DFT results

r2SCAN+rVV10 gives C18H20Cl6N2Si2 (space group P-1) an effective mass of conduction electrons along a direction inclined 18° to the reciprocal lattice vector a* of 2.4 m_0, an electron effective mass at 8° from [01−1] of 3.4 m_0 and an electron effective mass at 4° from [111] of 8.4 m_0. r²SCAN predicts that F2NiSn2Te2 (space group P-4m2) has a hyperbolic bandwidth of 0.98 eV and an absorptive part ε2 of the interband dielectric function averaged from 800 to 2500 nm of 4.5. r²SCAN gives Mo2Rh3Ir3 intermetallic (space group Pm) a reflectance at 450 nm of 67 %, a reflectance at 550 nm of 65 %, a reflectance at 633 nm of 64 % and a reflectance at 650 nm of 63 %. r2SCAN+rVV10 gives the mercury niobium fluoride Hg3NbF6 (space group P-31m) a mean atoms-in-molecules (AIM) basin volume for Hg of 22.7 Å3, a mean atoms-in-molecules (AIM) basin volume for Nb of 8.5 Å3 and a mean atoms-in-molecules (AIM) basin volume for F of 14.5 Å3. r²SCAN gives Mn2FeRh (space group I-4m2) an average QTAIM charge of Mn of 0.47 e, an average QTAIM charge of Fe of 0.18 e and an average QTAIM charge of Rh of -1.12 e. r²SCAN predicts that lithium hydrosulfide (space group Ama2) has an abs(CQ) for H of 0.157 MHz, a highest nuclear quadrupole resonance frequency of hydrogen of 0.118 MHz, an electric field gradient Vzz at S of 17.7 ×10²¹ V/m², an electric field gradient asymmetry η at the sulfur nucleus of 0.11, an abs(CQ) for S of 29.6 MHz and a highest nuclear quadrupole resonance frequency of sulfur of 14.8 MHz. r2SCAN+rVV10 gives Cd5GeBr12 (space group C2/m) a hole effective mass along a direction 24° from [10−1] of 2.6 m_0, a mh* (∥ b) of 3.4 m_0 and a hole effective mass along a direction 9° from [101] of 5.8 m_0. r2SCAN+U gives O8P2VZr (space group C2/m) a bulk elastic modulus of 94 GPa.